First-principles data

cubic FeCo(110) covered by hexagonal Zr5Si3(10-10) by r2SCAN+rVV10 => separation work 4.19 J/m², shortest interatomic distance across the interface 2.42 angstrom, contact potential difference Φ(Zr5Si3) − Φ(FeCo) -0.59 eV
TiC(100) contact to 1L HfSe2 by r2SCAN+rVV10 with HSE06 band edges (remark: this method failed a lab check: a barrier's change between two contacts, against spectra) => electron injection barrier 0.234 eV, hole injection barrier 0.902 eV
Pm-3m LaCd(100) on I4/mmm Sr2TiO4(001) by r2SCAN+rVV10 => shortest interatomic distance across the interface 2.29 angstrom, interface dipole 1.71 eV
orthorhombic KAuO2(011) covered by body-centered tetragonal In(101) by r2SCAN+rVV10 => shortest interatomic distance across the interface 2.29 angstrom, interface dipole 0.28 eV
NiTi on amorphous SiO2 by DFT (r2SCAN) (remark: a learned potential made the glass) => WF_eff 3.864 eV, work function Φ of the detached electrode 3.657 eV, work of separation W_sep without relaxation 2.240 J/m²
AlP(110) covered by LaPt2 by r2SCAN with HSE06 band edges (remark: this method failed its lab check) => electron injection barrier 0.65 eV, hole injection barrier 1.61 eV
a-B0.6Si0.4O1.24N0.31/4H-SiC stack by r2SCAN with hybrid band edges (remark: a learned potential made the glass; this method failed a lab check: barrier for electrons) => conduction-band edge of B0.6Si0.4O1.24N0.31 above that of 4H-SiC 3.29 eV
monoclinic La2Si2O7(001) covered by rhombohedral Ga2O3(10-11) by r2SCAN+rVV10 => separation work 2.00 J/m², shortest interatomic distance across the interface 1.80 angstrom, interface dipole 0.48 eV
tetragonal CdGeAs2(110) covered by cubic ZrN(100) by r2SCAN+rVV10 (remark: this method failed a lab check: work of separation) => separation work 1.43 J/m²
Pt3Sn(111) on Li2O(111) (antifluorite structure) by r2SCAN+rVV10 => equilibrium interface separation d_eq 2.37 angstrom
cubic HfN(100) covered by tetragonal Sn(110) by r2SCAN+rVV10 => separation work 1.60 J/m², shortest interatomic distance across the interface 2.72 angstrom, contact potential difference Φ(Sn) − Φ(HfN) 2.34 eV
Be(0001) on top of YOF(0001) by r2SCAN+rVV10 => equilibrium interface separation d_eq 2.22 angstrom